Simulation summary

Formula	Symmetry	Method	Result
intermetallic Mn3Fe5	Cmmm	r²SCAN	Mn 3d PDOS at E_F (states/eV/Mn atom) 0.45; Fe 3d PDOS at E_F (states/eV/Fe atom) 0.59
RbTcHCl6	P1	r2SCAN+rVV10	nearest-neighbour H–Cl distance 1.43 Å; nearest-neighbour Tc–Cl distance 2.33 Å; nearest-neighbour Rb–Cl distance 3.41 Å